{"formula": "C6H18Br2N2Pd", "sg": "C2/m", "xc": "r2SCAN+rVV10", "avg. NN distance at the Br site (3 neighbors) [Å]": 2.514}
{"formula": "Sr2MgBr6", "sg": "C2/m", "xc": "r2SCAN+D3(BJ)", "avg. NN distance at the Br site (3 neighbors) [Å]": 2.992}
{"formula": "MnGeBr4", "sg": "C2/m", "xc": "r2SCAN+rVV10", "avg. NN distance at the Br site (3 neighbors) [Å]": 2.746}